Computed values

Within DFT (r2SCAN), an oxygen divacancy in monoclinic HfO2 in P21/c, monoclinic (minimum-energy configuration at every charge state) (remark: not checked against measurements) is found to have a relaxation volume (charge state +1, electron reservoir at the VBM) of -3.4 Å3 and a defect relaxation volume in charge state +1 at EF = E_CBM of -2.5 Å3.
Ga on Si's site next to interstitial Na in diamond cubic Si in Fd-3m (in its lowest form at each charge) was studied in DD-r2SCAN, where its Ω_rel at q = 0 equals 16.8 Å3, its biaxial strain coefficient of the formation energy, (001) plane, tensile strain positive, charge state q = 0 equals -131 meV/%, its strain derivative of the defect formation energy for uniaxial stress along [110] (tensile strain positive), charge state 0, minimum over defect orientations equals -63 meV/% and its highest slope of formation energy vs. tensile strain among defect orientations, uniaxial stress along [110], charge 0 equals -60 meV/%.
Carbon-site nitrogen complexed with a vacancy on the silicon sublattice in 4H-SiC (minimum-energy configuration at every charge state) was studied in DFT (r2SCAN) (remark: not checked against measurements), where its relaxation volume (charge state -1, electron reservoir at the VBM) equals 0.1 Å3, its defect relaxation volume in charge state -1 at EF = E_CBM equals -0.3 Å3, its linear strain dependence of the formation energy under in-plane biaxial tension on (001), defect charge -1, Fermi level pinned at the valence band edge equals -3 meV/%, its lowest slope of formation energy vs. tensile strain among defect orientations, uniaxial stress along [100], charge -1, Fermi level at the valence band maximum equals -25 meV/% and its upper limit over orientations of the formation energy vs. tensile strain slope, uniaxial stress along [100], charge -1, Fermi energy at the valence band edge equals 46 meV/%.
Within DD-r2SCAN, aluminum-site lithium complexed with interstitial hydrogen in wurtzite AlN in P63mc, hexagonal (minimum-energy configuration at every charge state) (remark: not checked against measurements) is found to have a relaxation volume (charge state -1, electron reservoir at the VBM) of 5.3 Å3, a defect relaxation volume in charge state -1 at EF = E_CBM of -1.7 Å3, a linear strain dependence of the formation energy under in-plane biaxial tension on (001), defect charge -1, Fermi level pinned at the valence band edge of -209 meV/% and a formation energy change per unit tensile strain under [100] uniaxial stress, q = -1, EF at the valence band maximum of -74 meV/%.
Silicon-site arsenic complexed with silicon-site boron in alpha-quartz SiO2 (minimum-energy configuration at every charge state) was studied in HSEsol (remark: not checked against measurements), where its relaxation volume (charge state +1, electron reservoir at the VBM) equals -23.3 Å3 and its defect relaxation volume in charge state +1 at EF = E_CBM equals -6.6 Å3.